Computed values

Compound	Symmetry	System	Functional	Remark	Result
Nb1 O4 V1	P2/c, no. 13	-	LDA	-	mean density of states in a window of roughly ±0.4 eV centred on E_F 0.517 states/eV per atom; spin polarisation of the electronic states near the Fermi level 96.29 %; largest on-site spin moment 1.684 μB
ZrCuAl2	C2/m	Nb substituting for Zr (16-fold site), 1 in 9	HSE06	-	substitution energy E_sub 0.54 eV
D03 Mn3Si	-	-	r2SCAN	-	magnetic moment 0.75 μB per atom
F6 Mn2 Sr1	P-31m, no. 162	neutral F_i defect, periodic cell with 27 atoms	RS-DDH	doubtful: the k-mesh, or the interpolation on it, may be too coarse	calculated width of the largest electronic gap close to E_F 4.986 eV; calculated energy gap between occupied and unoccupied states 1.604 eV
Al3 B1 Ga2 N6	R3, no. 146	-	HSE06	-	calculated width of the largest electronic gap close to E_F 4.750 eV; calculated energy gap between occupied and unoccupied states 4.750 eV
Ag1 Mg3 Sr4	-	(110) film, ca. 11 Å thick, in the ordered crystal's own setting, outermost Sr sites occupied by Ba	AM05	-	mean density of states in a window of roughly ±0.2 eV centred on E_F 0.897 states/eV per atom
Cu1 O3 Si1	Pmma, no. 51	C_O defect (2-fold site), 1 out of 24	TM	not the ground state; doubtful: it includes the strain energy of another functional's geometry	substitution energy E_sub 7.15 eV
Pt2AuCu5	I4/mmm	-	r2SCAN+rVV10	-	mean density of states in a window of roughly ±0.4 eV centred on E_F 0.386 states/eV per atom
Ir7 V1	Fm-3m, no. 225	neutral Va_Ir defect (next to 10 Ir and 2 V), supercell of 32 atoms, under iridium-rich conditions	PBEsol	-	defect formation enthalpy ΔH_f 2.71 eV
Ba1 In2 Pt1 Rh1	P4/nmm, no. 129	(100) surface, d_slab = 4.6 Å	PBEsol	-	mean density of states in a window of roughly ±0.2 eV centred on E_F 0.598 states/eV per atom
Co1 Mo2 Ru1 Ta4	R-3m, no. 166	-	r2SCAN	-	a 4.478 angstrom; unit cell dimension c 21.94 angstrom
Mn1 Ni9 Pt2	P-3m1, no. 164	-	PBEsol+SOC	-	mean density of states in a window of roughly ±0.4 eV centred on E_F 1.359 states/eV per atom; largest on-site spin moment 3.373 μB; maximum absolute local orbital moment 0.090 μB
Na2ScO6I	R-3	-	HISS	-	calculated width of the largest electronic gap close to E_F 5.686 eV; calculated energy gap between occupied and unoccupied states 5.686 eV
As2 Nb1	C2/m, no. 12	Mn_Nb defect, 1 out of 16	HSE06	doubtful: the moment doesn't fit the electron count, so bands are partly filled on this k-mesh	calculated energy gap between occupied and unoccupied states 0.000 eV; total magnetic moment per cell 2.5 μB; largest on-site spin moment 3.867 μB
Br2 Cl4 Rb2 Zr1	C2/m, no. 12	(010) surface, d_slab = 14.5 Å	optPBE-vdW	-	ionization potential (IP) 7.11 eV
CoPd2Sb8	P-1	-	PBEsol	-	volume per atom 22.9 Å^3/atom
Ca1 In4 Mg1 Ni2	Amm2, no. 38	(010) surface, d_slab = 10.5 Å	r2SCAN	doubtful	mean density of states in a window of roughly ±0.2 eV centred on E_F 0.500 states/eV per atom
S3 Te1 Zn4	R3m, no. 160	neutral Va_Zn defect (site 4 of 4), periodic cell with 32 atoms	PBEsol+D3(BJ)	doubtful	calculated width of the largest electronic gap close to E_F 0.972 eV
SrHfP2O8	C2/m	-	DD-RSH-CAM+SOC	-	calculated width of the largest electronic gap close to E_F 9.203 eV; calculated energy gap between occupied and unoccupied states 9.203 eV
Cu2 S4 Si1 Sr1	I-42m, no. 121	-	PBEsol	doubtful	harmonic mean of the directional hole effective masses 0.693 m0
Ba1 O3 Zr1	I4/mcm, no. 140	Ta_Zr defect, 1 out of 8	WC	doubtful	total magnetic moment per cell 0.001 μB; largest on-site spin moment 0.000 μB
C3 Hf2 Ti1	P-3m1, no. 164	neutral Va_Hf defect (site 2 of 2), 48-site supercell, all Δμ = 0 relative to the elemental phases	PET-OMAD-S (machine-learned potential)	doubtful: the cell's symmetry or starting geometry may have kept it from a lower structure	defect formation enthalpy ΔH_f 9.51 eV
BaNiSb	P213	(001) surface, 3.4 Å film	MACE-MPA-0 (machine-learned potential)	-	surface energy per unit area 0.60 J m-2
Ge2 Na1 Pd3	Imma, no. 74	Cd_Pd defect (site 2 of 2), 1 out of 18	r2SCAN	-	a 7.348 angstrom; lattice parameter b 10.03 angstrom; unit cell dimension c 5.804 angstrom; average distance from the dopant site to its 4 nearest neighbors 2.680 angstrom; change in average atomic volume 1.056 %